Crystal & Symmetry & Case & Theory & Remark & Result \\
\hline
orthorhombic Mg-Sc-Pt compound MgScPt & Cmcm & - & MACE-MPA-0 (machine-learned potential) & without LO-TO splitting & highest zone-center phonon frequency 346 cm⁻¹ \\
L12 Ag$_3$Mg & - & - & vdW-DF3-opt1 & - & density of states within about 0.2 eV of the Fermi level 0.287 states/eV per atom \\
monoclinic HfZrS$_4$ (hafnium zirconium sulfide) & P2/m & -3% [010] uniaxial strain & SevenNet-0+D3(BJ) (machine-learned potential) & - & energy relative to the unstrained cell 6.933 meV/atom; uniaxial stress, positive in tension -3.452 GPa \\
orthorhombic Sc$_2$TiS$_4$ (scandium titanium sulfide) & Cmmm & - & r2SCAN meta-GGA & - & volume 19.1 Å³ per atom \\